pristine W(110), bis(tert-butylimido)bis(dimethylamido)molybdenum adsorbed on a full inhibitor layer of 3-hexyne (bound by hexyne → C6H9* + ½ H2; 3.4 per nm²), slab cell with a surface area of 1.48 nm² by r²SCAN+rVV10 (remark: not checked against measurements) => molecular adsorption energy (negative if bound) -0.86 eV
methylated a-SiO<sub>2</sub> slab modeling SiOCH, bearing 2.8 Si-CH<sub>3</sub> groups and 1.4 OH groups per nm², dimethylbis(methylcyclopentadienyl)hafnium adsorbed, slab cell with a surface area of 1.45 nm² by HSE06-D3(BJ)//r²SCAN+rVV10 (remark: not checked against measurements; one patch of a glass that a learned potential made; the slab may have a lower form) => molecular adsorption energy (negative if bound) -0.95 eV